Computed values

[transition-state theory on rev-vdW-DF2//r2SCAN+rVV10] clean tungsten (110) surface, reaction [C5H4N]* + Mo(PhEt)2 → [C5H4N]Mo(PhEt)* + PhEt (Mo(PhEt)2 = bis(ethylbenzene)molybdenum) at a full inhibitor layer of pyridine (bound by pyridine → C5H4N* + ½ H2; 4.7 per nm²), 1.48 nm² cell, gas at 10 Pa (remark: not checked against measurements; a structure isn't fully relaxed; from a constrained structure, not a true saddle; the final products' energy is unknown; with estimated vibrations): common logarithm of the net per-site reaction rate in s⁻¹ at 150 °C, competition from other reactions ignored = -53.1, common logarithm of the net per-site reaction rate in s⁻¹ at 250 °C, competition from other reactions ignored = -43.5, common logarithm of the net per-site reaction rate in s⁻¹ at 350 °C, competition from other reactions ignored = -37.0
[r2SCAN+rVV10] a 6-atom Cu cluster on Mo(110), lowest heaped or upright form: min. d(Cu–Cu), intracluster = 2.32 Å, shortest interatomic distance to Mo in the surface = 2.45 Å, Σq_Bader over the cluster atoms = -1.13 e, total Hirshfeld spin moment of the cluster = 0.0 μB, cluster–support adhesion energy, E_adh (gas-phase cluster fixed in the adsorbed geometry as reference, positive for binding) = 12.39 eV
[r2SCAN+rVV10] cluster of 3 Ti atoms on a 4H-SiC(0001) surface whose top-layer Si atoms are each terminated by a single H, lowest form found, including any reaction with the surface (remark: this method missed its lab check; it reacts with the surface, and a lower structure may well be missing): energy gain per atom on clustering of isolated adatoms (positive if clustering is favorable) = 2.35 eV, formation energy per metal atom (reference: bulk metal) = 1.22 eV, E_b = (E_slab + n E_atom − E_cluster/slab)/n = 3.66 eV
[LAK on r2SCAN geometries] low-density a-InGaZnO4 model with ρ = 4.75 g·cm⁻³, O atom (bonded to 1 In and 2 Zn; 2.85 Å from the defect) at an O vacancy holding two H (charge 0; as two H on metals; the missing O was bonded to 1 Ga and 2 Zn; nearest metals Ga at 1.8 Å, Zn at 2.0 Å, Zn at 2.8 Å, In at 2.9 Å and Ga at 3.7 Å) (remark: such values missed their lab check; a learned potential made the glass): C_Q (e²qQ/h) of ¹⁷O = 5.23 MHz
[optB86b-vdW] parallel bilayer of H-MoTe2 in AbA AbA stacking, at +1% biaxial strain, sites lettered from the bottom, anions in capitals (remark: not checked against measurements; sensitive to the choice of valence shells): E − E(AbA BcB) = 94.78 meV per unit cell, spacing of the atomic planes bounding the van der Waals gap = 4.170 Å
[r2SCAN + dilute-defect thermodynamics with r2SCAN vibrations] scandium trialuminide (Pm-3m), Al-on-Sc antisite (Al_Sc) (remark: not checked against measurements): log10 of the equilibrium defect concentration per lattice site at 400 °C in the stoichiometric crystal = -13.1, log10 c_eq (per lattice site) at 400 °C, Al-rich by 0.2 at.% = -3.5, log10 c_eq (per lattice site) at 400 °C, Sc-rich by 0.2 at.% = -22.2
[optB88-vdW//r2SCAN+rVV10] clean platinum (111) surface, reaction pyridine → C5H4N* + H* (by C-H scission), 1.07 nm² cell (remark: r2SCAN+rVV10 missed its lab check on barriers; its electronic state is in doubt): E_TS − E_IS, with the adsorbed state as initial state (IS) = 0.71 eV, apparent barrier (transition state vs. separated reactants) = -0.71 eV
[DD-r2SCAN] β-Si3N4 (P63/m), Rh on Si's site, net spin 1 μB at charge -4 and 0 μB at charge -5 (remark: an unsure charge correction; such values missed their lab check): emission FWHM at 0 K for hole capture in charge state -5 = 0.53 eV
[LDA] rocksalt Ga0.75Sc0.25N with O on 6.25% of the anion sites and compensating vacancies on 2.08% of the cation sites, stress-free, one quasi-random Ga35Sc12N45O3 cell (remark: not checked against measurements): a-axis length = 4.253 Å
[ωB97M-V//ωB97X-D3(BJ)] gaseous TiI3, name: titanium triiodide: Ti(3d) character of the attached electron's orbital at the anion's equilibrium geometry = 84 %, I(5p) character of the attached electron's orbital at the anion's equilibrium geometry = 11 %, weight of the relaxed anion's excess-electron orbital outside the span of the occupied free-atom shells = 5 %, excess-electron orbital RMS radius (optimised anion) = 1.3 Å
[r2SCAN+rVV10//rev-vdW-DF2] WO2I adsorbed on Si-terminated tetragonal WSi2(112) (remark: the same calculation in rev-vdW-DF2 missed its lab check on binding energies): harmonic ΔG_ads at 200 °C, 10 Pa = -3.94 eV, harmonic ΔG_ads at 300 °C, 10 Pa = -3.63 eV, harmonic ΔG_ads at 400 °C, 10 Pa = -3.32 eV
[ωB97M-V//ωB97X-D3(BJ)] gas-phase Mo(CO)2(N2) fragmentation yielding Mo(CO)2 and N2 (remark: not checked against measurements; a ground state's spin is unsure): bond dissociation energy D_0 = 1.13 eV
[optB88-vdW//r2SCAN+rVV10] amorphous SiO2 with 4.1 OH per nm², reaction [C4H9O3P]H* + Hf(OtBu)4 → [C4H9O3P]Hf(OtBu)3* + tBuOH (Hf(OtBu)4 = tetrakis(tert-butoxo)hafnium) at a full inhibitor layer of butylphosphonic acid (bound by BuPO3H2 + OH* → PC4H10O3* + H2O; 3.4 per nm²), 1.45 nm² cell (remark: not checked against measurements; one patch of a glass that a learned potential made; the slab has a lower form; the top may be a constrained point on the way into the layer): apparent barrier (transition state vs. separated reactants) = -1.06 eV
[r2SCAN+rVV10] HNEtMe adsorbed on Si(100)-(2×1), with one H on each dimer atom, coverage 0.85 per nm², intact: total Bader charge summed over the adsorbate atoms, net of nuclear charge = 0.00 e, E_vac(after adsorption) − E_vac(before adsorption) = -0.35 eV
[r2SCAN+rVV10] bare Ru(0001), reaction [CHO2]* + Hf(NMe2)4 → NMe2* + [CHO2]Hf(NMe2)3* (Hf(NMe2)4 = tetrakis(dimethylamido)hafnium) at a full inhibitor layer of HCOOH (bound by HCOOH → CHO2* + ½ H2; 7.6 per nm²), 1.57 nm² cell (remark: an inhibitor lifts off the surface, over an unknown barrier; includes a rearrangement of the surface): Bader net atomic charge of the reacting Ru at the saddle point = 0.12 e, Bader net atomic charge of the reacting O at the saddle point = -1.29 e, Bader net atomic charge of the reacting Hf at the saddle point = 2.57 e, Bader net atomic charge of the reacting N at the saddle point = -1.12 e
[r2SCAN ΔSCF on r2SCAN+rVV10 geometries] uncovered (111) face of CoSi2 with a terminal silicon–cobalt–silicon trilayer, C atom (in C4CoO4; bonded to O and Co; C-O 1.14 Å, C-Co 1.79 Å; one of 2 alike) of reacted Co2(CO)8 (split into 2 × C4CoO4 (on Co and Si)), coverage 0.91 per nm² (remark: not checked against measurements; other products may be lower): carbon 1s binding energy plus the work function of the adsorbate-free surface, relative to the 1s binding energy of carbon bonded to oxygen and cobalt in Co2(CO)8 vapor = -1.83 eV, initial-state part of the C 1s shift (relative to C bonded to O and Co in gaseous Co2(CO)8, after adding the adsorbate-free surface's work function) = -0.12 eV, final-state (screening) part of the C 1s shift (relative to C bonded to O and Co in gaseous Co2(CO)8, after adding the adsorbate-free surface's work function) = -1.71 eV
[r2SCAN ΔSCF] monoclinic hafnium oxide (P21/c), substitutional C impurity at the O site adjacent to a substitutional N impurity at the O site (C_O–N_O), charge +1, on the O site with 3 Hf at 2.04 to 2.14 Å, atom: C with 1 N at 1.30 Å and 4 Hf at 2.31 to 2.84 Å, part of the defect (remark: such values missed their lab check): ΔE_B(C 1s) relative to C_i (q = +4) = -7.79 eV, initial-state component of the C 1s XPS chemical shift, referenced to the carbon interstitial in the +4 charge state = -6.42 eV, final-state contribution to the C 1s core-level shift relative to interstitial C in charge state +4 = -1.37 eV
[ωB97M-V/SMD//B3LYP-D4 with no outer waters] [Co(C6H6O7)(H2O)3]⁰(aq), octahedral, quartet, ligand bound by 1 alcohol OH and 2 carboxyl O, protonated at carboxyl O and coordinated alcohol O; ligand, in any protonation state: citrate: q_IAO(Co) = 1.41 e, intrinsic atomic orbital charge on the citrate ligand = -1.66 e, IAO group charge averaged over the water ligands = 0.09 e, maximum hydrogen IAO charge = 0.434 e, integrated spin density on Co = 2.78
[rev-vdW-DF2 on r2SCAN+rVV10 geometries] organosilicate glass (SiCOH) with one methyl group to each Si (modelled as Si22C22O33H66), reaction Si-O + HBr → Si-Br + H-O of one molecule with one Si-O bond, at one 1.65 Å bond picked for a low product, with the attacked Si bonded to 3 O and 1 C, and the leaving O to 2 Si at an angle of 128° to the bond (remark: the same calculation in r2SCAN+rVV10 missed its lab check on reaction energies; the glass is a bond-switching model): ΔE_r with respect to the isolated gas molecule and the empty glass host (exothermic if < 0) = -0.26 eV
[HSE06] zinc oxide, substitutional Si impurity at the Zn site adjacent to a missing Zn atom (Si_Zn–V_Zn), charge +1, spin 1/2, about C1 symmetry, nucleus: O with 4 Zn at 1.97 to 1.98 Å, 3.01 Å from the atom with the most spin: ¹⁷O Fermi contact term = -3.82 MHz, anisotropic part b of the ¹⁷O hyperfine interaction (A∥ = a_iso + 2b) = -5.14 MHz, nuclear quadrupole coupling constant of ¹⁷O = -0.48 MHz, quadrupole asymmetry parameter = 0.30, site spin magnetisation (Voronoi-cell integration) = 0.027 electrons, s-projected spin magnetization within the atom's PAW sphere = 0.001 electrons
[rev-vdW-DF2] the reaction NH3* → NH2* + H* on Si-terminated NbSi2(10-12) (remark: this method missed its lab check): barrier height from the adsorbed reactant to the transition state = 1.00 eV, E_a,app (from the gas-phase reactant) = 0.10 eV
[RPBE on rescaled r2SCAN geometries] WC (P-6m2), free-standing 0.97 nm diameter [10-10] nanowire, 36 atoms per repeat, as W18C18 (remark: not checked against measurements): per-atom excess energy E_exc vs. bulk (0 K) = 1.092 eV per atom, excess energy per unit nominal surface area at 0 K = 4.02 J/m2
[rev-vdW-DF2] a bilayer of H-MoSTe (Te-Mo-S from the bottom) on WSe2 in AbA AcA stacking, sites lettered from the bottom, anions in capitals, strained to a common lattice (remark: not checked against measurements): Δφ (electrostatic potential in vacuum, above minus below) = -1397.0 mV
[RPBE + defect scattering theory] vanadium disilicide (P6222) (remark: not checked against measurements; only the initial slope, as a whole at.% may add far less): off-stoichiometry residual resistivity coefficient per at.% V excess, for V atoms occupying Si sites at low defect concentration = 57.2 micro-ohm cm, dilute-limit residual resistivity increase per at.% of excess Si, off-stoichiometry accommodated by vacancies on the V sublattice = 98.5 micro-ohm cm
[scalar-relativistic r2SCAN] Ti + In system (two neutral atoms in free space), lowest electronic state found: highest occupied molecular orbital energy at a separation of 2 Å = -3.83 eV, highest occupied molecular orbital energy at a separation of 2.2 Å = -3.83 eV, highest occupied molecular orbital energy at a separation of 2.4 Å = -3.76 eV
[HSE06 (relaxed in HSE06)] N on O's site in amorphous In-Zn oxide (In:Zn = 1:2), at an O site originally bonded to Zn at 1.95 Å, Zn at 1.98 Å, In at 2.17 Å, In at 2.28 Å (remark: a learned potential made the glass; not checked against measurements, and a related check on crystals missed; one site in one model): effective Hubbard correlation energy U of the defect = 0.44 eV
[RPBE on rescaled r2SCAN geometries] Ta (Im-3m), free-standing 0.98 nm diameter [111] nanowire, 12 atoms per repeat (remark: this method missed its lab check on elements' work functions): workfunction ϕ = 4.08 eV
[r²SCAN] oxygen vacancy in TiN(001)/a-Ta2O5/TiN(001) stack (+5.2 O/nm²), 4.4 Å from the electrode's outer plane at interface 1, in the amorphous Ta2O5, at a site bonded to 2 Ta, 8.6×10¹³ per cm² (remark: one site in one model; includes another atom's leaving its site): Bader charge transfer from defect to electrode, in electrons gained by the electrode = 0.81, shortest cross-vacancy Ta-Ta distance = 5.78 Å
[r2SCAN+rVV10] SiH4/fluorinated β-Ga2O3(010) (F_t 2.9 nm⁻², F_br 8.7 nm⁻²), coverage 0.73 per nm², intact (remark: not checked against measurements; the surface is metastable, as it has a lower form): E_ad (negative values indicate attraction to the surface) = -0.64 eV
[transition-state theory on ωB97M-V//PBE0-D3(BJ)] gas-phase reaction MoI3 + NH3 → MoI2(NH2) + HI (remark: not checked against measurements; the barrier from the reactants' complex may be much higher): log10 of the effective first-order rate constant in s⁻¹ for 100 Pa of coreactant at 200 °C = -4.0, log10 of the effective first-order rate constant in s⁻¹ for 100 Pa of coreactant at 300 °C = -2.7, log10 of the effective first-order rate constant in s⁻¹ for 100 Pa of coreactant at 400 °C = -1.8
[rev-vdW-DF2] splitting of HCOOH* into HCO* and OH* on the (111) face of rhodium with preadsorbed chlorine at 6.0 × 10¹⁴ cm⁻², 1.01 nm² cell (remark: not checked against measurements): ΔE of reaction with adsorbates at infinite separation = 0.55 eV
[ωB97M-V//ωB97X-D3(BJ)] gaseous InMe2(py), name: dimethyl(pyridine)indium (remark: not checked against measurements): first adiabatic ionization energy = 4.70 eV